Simulation summary

A vacancy of Al in theta-Al2O3 (C2/m) (charge 0, spin 3/2, on the Al site with 4 O at a mean 1.77 Å, about C2 symmetry, nucleus: Al with 6 O at 1.86 to 2.03 Å, 4.35 Å from the atom with the most spin, mean of 2 alike) was studied in DD-PBE0 on HSE06 geometries (remark: the ground state is unsure; the isotropic part lacks core polarization), where its isotropic hyperfine parameter a for ²⁷Al equals -3.70 MHz and its ²⁷Al anisotropic hyperfine constant b (A∥ = a + 2b) equals 0.28 MHz.
Within ωB97M(2)//PBE0-D3(BJ), the gas-phase reaction SiCl3OC(CH3)(CHC(CH3)(O)) → CH3C(O)CHCCH2 + SiCl3OH (remark: not checked against measurements) is found to have a molar reaction enthalpy at 298 K of 129.0 kJ/mol.
Within ωB97X-D3(BJ), the gas-phase protolysis TiI4 + N2H4 → Ti(NH2NH)I3 + HI is found to have a singlet TS entropy with respect to the isolated reactants (step 1 of 2, 298 K, 1 bar) of -167.8 J/(mol K) and a zero-point correction to the barrier measured from the separated reactants for step 1 of 2 on the singlet pathway of 2.7 kJ/mol.
Within transition-state theory on rev-vdW-DF2//r2SCAN+rVV10, the reaction N-H* + SiMe3(NMe2) → N-SiMe3* + HNMe2 (SiMe3(NMe2) = (dimethylamino)trimethylsilane) on AlN(0001) fully covered by NH2 and NH3 in a 3:1 ratio, one per top Al site (A = 1.00 nm², P = 10 Pa) (remark: this method missed its lab check on sticking probabilities; a lower path may exist; the polar slab has an unscreened field) is found to have a log10 of the site-normalised net rate (s⁻¹) at 150 °C, parallel reactions not considered of -29.5, a log10 of the site-normalised net rate (s⁻¹) at 250 °C, parallel reactions not considered of -24.5, a log10 of the site-normalised net rate (s⁻¹) at 350 °C, parallel reactions not considered of -21.1 and a log10 of the site-normalised net rate (s⁻¹) at 450 °C, parallel reactions not considered of -18.6.
Within DFT (LDA), layered hexagonal (held flat) Al0.67Sc0.33N with O on 6.25% of the anion sites and compensating vacancies on 2.08% of the cation sites (stress-free, one quasi-random Al31Sc16N45O3 cell) (remark: the same calculation in HSE06 missed its lab check) is found to have a computed bandgap energy (counting any defect levels) of 1.61 eV.
A C atom (in CF; bonded to F, and to 2 Si and 2 Co of the surface) of reacted CF2 (split into CF (on Co and Si) and F (on Si)) on bare CoSi2(111), ending in a Si-Co-Si trilayer (coverage 0.91 per nm²) was studied in PBEsol ΔSCF on r2SCAN+rVV10 geometries (remark: its lab check passed, but had no case like this; other products may be lower), where its C 1s binding energy (referenced to the Fermi level, calibrated to one measured line) equals 284.90 eV.
the fourth transition state in the aqueous cleavage of the Si-F bond of Si(OSiH3)3-F (a cluster model of fluorinated SiO2) by water (3 further explicit waters, in pure water, associative path; at this point: Si-F breaks and 2 H transfers) was studied in ωB97M-V/SMD//B3LYP-D4, where its WBI(Si–F_leaving) equals 0.35, its central Si atomic charge (IAO) equals 1.89 e and its IAO partial charge of the leaving fluorine atom equals -0.60 e.
gaseous CuF(dmap) (name: (1-dimethylamino-2-propoxo)fluorocopper) was studied in ωB97M-V//ωB97X-D3(BJ), where its O 2p component of the MO emptied upon vertical ionization equals 71 %, its Cu 3d component of the MO emptied upon vertical ionization equals 10 %, its H 1s component of the MO emptied upon vertical ionization equals 9 %, its C 2p component of the MO emptied upon vertical ionization equals 5 % and its r_rms (ionized orbital, vertical ionization) equals 1.4 Å.
Bis(dimethylamino)dimethylsilane adsorbed on bare W(110) (1.13 nm² cell) was studied in transition-state theory on r2SCAN+rVV10, where its E_a(molecular desorption, 250 °C) in the Arrhenius rate law equals 1.88 eV, its log10 of the desorption prefactor of the molecularly adsorbed species in s⁻¹ at 250 °C equals 20.9, its 150 °C rate constant for desorption as the intact molecule, as log10(k/s⁻¹) equals -1.4, its 250 °C rate constant for desorption as the intact molecule, as log10(k/s⁻¹) equals 2.9, its 350 °C rate constant for desorption as the intact molecule, as log10(k/s⁻¹) equals 5.7 and its 450 °C rate constant for desorption as the intact molecule, as log10(k/s⁻¹) equals 7.8.
The reaction Ru(acac)2(CO)2 → Ru(acac)2(CO)* + CO* (Ru(acac)2(CO)2 = bis(acetylacetonato)dicarbonylruthenium) at a full inhibitor layer of (dimethylamino)trimethylsilane (bound by SiMe3(NMe2) → SiC5H14N* + ½ H2; 1.9 per nm²) on clean (0001) facet of Ru (1.57 nm² supercell) was studied in rev-vdW-DF2//r2SCAN+rVV10 (remark: not checked against measurements; a lower path may exist; the inhibitors move aside, over an unknown barrier; the top may be a constrained point on the way into the layer), where its apparent activation energy relative to the separated reactants equals 0.18 eV and its E_TS(inhibited) − E_TS(uninhibited), each at its best site equals 3.18 eV.
A C atom (in C2H3O2; bonded to 2 O and C) of reacted acetic acid (split into C2H3O2 (on Mg) and H (on O)) on clean (100)-oriented MgO surface (surface coverage 0.71 nm⁻²) was studied in HSE06 ΔSCF on r2SCAN+rVV10 geometries (remark: other products may be lower; less sure, as electrons probably drifted into a level that the hole pulls down), where its C 1s BE (vs. E_vac of the adsorbate-free surface, one-point calibration to experiment) equals 293.11 eV.
Within HSE06 + Boltzmann transport with a constant mean free path, Nb4SrO6 (#123) (crystal structure from r2SCAN) (remark: the same calculation in r2SCAN missed its lab check; the mean Hall coefficient's sign depends on the scattering that is assumed; so anisotropic that a polycrystal's value can lie far from the mean; numerically unsure, as it hardly conducts in one direction) is found to have a 295 K Hall concentration (unsigned, from the mean Hall coefficient) of 1.01 ×10²² cm⁻³.
Within HSE06 ΔSCF on r2SCAN geometries, the complex formed by a Ga-site vacancy and a N-site vacancy in GaN (charge -2, atom: N with 3 Ga at 1.85 to 1.86 Å, 2.1 Å from the defect) (remark: such values missed their lab check) is found to have a N 1s XPS chemical shift relative to the defect-free host of -2.23 eV.
Within HISS, interstitial H near the interface of SiO2 on Si0.75Ge0.25(110) strained to Si (8.5 Å into the Si0.75Ge0.25 from interface 2, bonded to 2 Si at charge +1, bonded to 1 Si at charge -1) (remark: one site in one model; the same calculation in HSE06 missed its lab check) is found to have a (+1/-1) charge transition level above the VBM of Si0.75Ge0.25 of 0.73 eV.
Within DFT (PBEsol), Sr and Hf co-doped wurtzite AlN (25% and 25% of cation sites, respectively) (zero stress, one Al24Sr12Hf12N48 special quasirandom structure (SQS), single-domain) (remark: not checked against measurements) is found to have a piezoelectric constant e33 of 1.72 C/m², a piezoelectric constant e31 of -0.41 C/m², a piezoelectric constant e15 of -0.32 C/m² and an effective thin-film piezoelectric coefficient e31,f of -1.65 C/m².
Within r2SCAN-D4//ωB97X-D3(BJ), the gas-phase dissociative electron attachment e⁻ + Mo(NtBu)Br → MoBr + NtBu⁻ (remark: not checked against measurements) is found to have a reaction threshold energy from thermochemistry at 0 K of 4.23 eV.
*Ru(C2H5)Cl3 → *Ru(C2H4)Cl3 + *H on RuAl(100) (Al-terminated) was studied in RPBE//rev-vdW-DF2 (remark: this method puts whole depositions too far uphill; the program warned about an electronic state), where its energy of reaction with all species adsorbed separately equals -0.10 eV.
Within r2SCAN + T-matrix and Boltzmann transport, Ge on Si's site in diamond cubic Si (Fd-3m) (neutral, 1e20 defects/cm³) (remark: this method missed its lab check) is found to have a lattice thermal conductivity (LTC) at T = 200 K of 156 W m-1 K-1, a lattice thermal conductivity (LTC) at T = 400 K of 77.2 W m-1 K-1 and a lattice thermal conductivity (LTC) at T = 600 K of 52.0 W m-1 K-1.
Within transition-state theory on HSE06-D3(BJ)//r2SCAN+rVV10, the reaction [C6H6N]* + MoO2Cl2 → Cl* + [C6H6N]MoO2Cl at a full inhibitor layer of aniline (bound by aniline + OH* → C6H6N* + H2O; 4.3 per nm²) on a-InGaZnO4 (6.9 OH/nm²) (A = 1.16 nm², P = 10 Pa) (remark: not checked against measurements; from a constrained structure, not a true saddle; one patch of a glass that a learned potential made; the slab has a lower form; with estimated vibrations) is found to have a log10 of the site-normalised net rate (s⁻¹) at 250 °C, parallel reactions not considered of -2.2, a log10 of the site-normalised net rate (s⁻¹) at 400 °C, parallel reactions not considered of -1.7 and a log10 of the site-normalised net rate (s⁻¹) at 550 °C, parallel reactions not considered of -1.3.
An O atom (bonded to 3 Ga; 3.53 Å from the defect) at an O vacancy holding one H (charge -1; as H on metal; the missing O was bonded to 1 In and 2 Ga; nearest metals Ga at 1.4 Å, In at 1.9 Å, Ga at 2.1 Å, In at 3.4 Å and Ga at 3.5 Å) in amorphous In-Ga-Zn oxide (In:Ga:Zn = 1:4:1) was studied in DFT (r2SCAN) (remark: such values missed their lab check; a learned potential made the glass; metals trap two of the electrons, and in HSE06 such forms are almost never as stable as charge +1), where its electric quadrupole coupling constant C_Q of the O-17 nucleus equals 5.07 MHz and its asymmetry parameter of the nuclear quadrupole interaction equals 0.64.
Within RPBE, diffusion of S within the plane of the Σ3 (111)/[1-10] symmetric tilt GB of FCC Cu (remark: the same calculation in r2SCAN missed its lab check) is found to have an E_m of the substitutional S–Cu vacancy pair along [1-10] of 0.65 eV, an E_m of the substitutional S–Cu vacancy pair along [11-2] of 0.65 eV, an energy barrier for S interstitial or interstitialcy migration along [1-10] of 0.40 eV and an energy barrier for S interstitial or interstitialcy migration along [11-2] of 0.40 eV.
the gas-phase dissociative ionization e⁻ + Zr(SiMe3)Cl3 → Zr(SiMe3)Cl2⁺ (rearranged) + Cl + 2 e⁻ was studied in B2GP-PLYP-D3(BJ)//ωB97X-D3(BJ) (remark: not checked against measurements), where its reaction threshold energy from thermochemistry at 0 K equals 11.43 eV.
a •C≡Si_3 centre near the polar-face 4H-SiC/SiO2 interface (0.8 Å into the 4H-SiC from interface 2, the C face, (000-1), of 4H-SiC against SiO2, total charge 0, reaction: C-H → bare C + H in a nearby bond) was studied in RPBE (remark: one path at one site in one model; the same calculation in HSE06 missed its lab check), where its forward activation energy equals 3.38 eV, its activation energy of the reverse reaction equals 0.25 eV and its energy difference between final and initial states, E_f − E_i equals 3.13 eV.
Within DFT (r2SCAN), Zn and Hf co-doped wurtzite AlN (12.5% and 12.5% of cation sites, respectively) (zero stress, one Al36Zn6Hf6N48 special quasirandom structure (SQS), single-domain) (remark: the same calculation in r2SCAN+rVV10 missed its lab check) is found to have a d33 of 11.4 pm/V, a d31 of -4.3 pm/V, a d15 of -2.6 pm/V and an effective d33,f of a film clamped by its substrate, along c of 7.66 pm/V.
gaseous SiF3(OiPr) (name: trifluoro(isopropoxy)silane) was studied in ωB97M-V//ωB97X-D3(BJ) (remark: not checked against measurements), where its IE_v equals 11.43 eV and its IP_ad equals 10.40 eV.
Randomly distributed C interstitials in AlNi (#221) (defect-to-lattice-site ratio 6.1:100, initialized at the site selected by a machine-learned force field) was studied in r2SCAN on PBEsol geometries (remark: the interstitials may not be on their most stable site; many interstitials left their starting site), where its DOS at E_F equals 0.35 states/(eV atom).
An In atom (bonded to 5 O; 3.24 Å from the defect) at an O vacancy (charge +2; the missing O was bonded to 2 In and 1 Zn; nearest metals In at 1.9 Å, Zn at 2.0 Å, In at 2.2 Å, In at 3.0 Å and In at 3.2 Å) in a-InZnO (In:Zn = 5:1) was studied in LAK on r2SCAN geometries (remark: such values missed their lab check, which had only other elements; a learned potential made the glass; the structure isn't a minimum in HSE06), where its ¹¹⁵In C_Q equals 201 MHz.
the H penetration TS at CoSi(100) (Co/Si-terminated) (H coverage 1.3 atoms/nm², between the most stable subsurface sites at depths of up to 2.15 Å and 2.15–4.3 Å) was studied in rev-vdW-DF2, where its maximal displacement magnitude among host atoms equals 0.26 Å and its lattice distortion energy of the host equals 0.44 eV.
Within a mean-field microkinetic model on optB88-vdW//rev-vdW-DF2 (worse than guessing on published processes), molybdenum thermal ALD on the Mo(110) surface by alternating Mo(CH2CHCH2)4 and NH3 pulses (doses: 10 Pa for 2 s then 100 Pa for 10 s, with 5 s purges) (remark: this model missed its lab check; the precursor already loosens a ligand as it lands; the model has no sink for the precursor's carbon, so any that stays limits growth; no growth of Mo, with solid C favoured; that may be false, as this functional puts deposition too far uphill; not yet steady) is found to have a net Mo growth per cycle at 100 °C of 0.00 atoms/nm².
Off-center O on Ir's site in Ir (Fm-3m) was studied in DFT (PBEsol) (remark: not checked against measurements; may not be converged with the cell's size), where its formation energy relative to the most stable O site equals 0.00 eV.
Within transition-state theory on rev-vdW-DF2//r2SCAN+rVV10, the reaction W(CO)6 → W(CO)5* + CO at a full inhibitor layer of (dimethylamino)trimethylsilane (bound by SiMe3(NMe2) + H* → SiC3H9* + C2H7N; 2.8 per nm²) on a-SiO2 (4.1 OH/nm²) (A = 1.45 nm², P = 10 Pa) (remark: not checked against measurements; an unconfirmed saddle; one patch of a glass that a learned potential made; the slab has a lower form; with estimated vibrations) is found to have a log10 of the site-normalised net rate (s⁻¹) at 150 °C, parallel reactions not considered of -23.5, a log10 of the site-normalised net rate (s⁻¹) at 250 °C, parallel reactions not considered of -19.1 and a log10 of the site-normalised net rate (s⁻¹) at 350 °C, parallel reactions not considered of -16.1.
Within DFT (LDA), vacancy-compensated Al-doped ZrO2 (monoclinic, P21/c) with 6.25% Al on cation sites and 1.56% vacancies on O sites (ε_xx = ε_yy = +2% referred to the polar phase's (001) plane, this phase's own lowest-energy orientation, one SQS realization, Zr30Al2O63) (remark: not checked against measurements) is found to have a shortest axis of the pseudocubic unit cell of 5.093 Å, a middle pseudocubic lattice parameter of 5.100 Å and a longest pseudocubic lattice parameter of 5.293 Å.